TlCuHfSe3 in Cmcm by r2SCAN -> formation energy from the elements -1.00 eV/atom